DFT results

[r2SCAN+rVV10] (110) surface of molybdenum carrying 0.9 F per nm² on the terrace, etch step *MoOF2 + *F → MoOF3(g) (the Mo is an adatom, and takes F from the terrace), 1.12 nm² cell (remark: not checked against measurements; a structure isn't fully relaxed; the open-shell product is less sure): ΔE_rxn (to separated products) = 4.71 eV, product desorption energy = 4.32 eV, energy to desorb the gaseous product from its lowest-energy adsorbed form found = 4.48 eV